With r2SCAN+rVV10, we obtain for the reaction W-O + H2O → W-OH + H-O of one molecule with one W-O bond in amorphous WO3 (at one 1.69 Å bond picked as typical, with the attacked W bonded to 5 O, and the leaving O to 1 W, with the molecule beside it, before it reacts) (remark: a learned potential made the glass; its cells are open ones, with large voids) a Bader charge of the attacked W of 3.02 e, a Bader charge of the leaving O of -0.81 e, a Bader charge of the molecule's O of -1.29 e and a Bader charge of the transferred H of 0.67 e.